DFT results

compound; symmetry; theory; result
ZrPb3O8; C222; SevenNet-l3i5 (machine-learned potential); "G_Hill 20.50 GPa; Young's modulus (Voigt–Reuss–Hill average) 58.07 GPa; maximum zone-centre phonon frequency ω_max of the modelled cell 680.0 1/cm; Poisson's ratio ν_H in the Hill approximation 0.416; longitudinal sound speed in the polycrystalline material 4.483 km/s; shear sound speed (polycrystalline) 1.696 km/s"
Mg2BaSb2; C2/c; DFT (r2SCAN); "lowest optical-branch frequency at the BZ center (negative for an imaginary mode) 45.79 1/cm; average lattice thermal conductivity at 300 K 0.855 W m⁻¹ K⁻¹; Tr(κ_L)/3 at 300 K with zero isotopic mass variance 0.860 W m⁻¹ K⁻¹"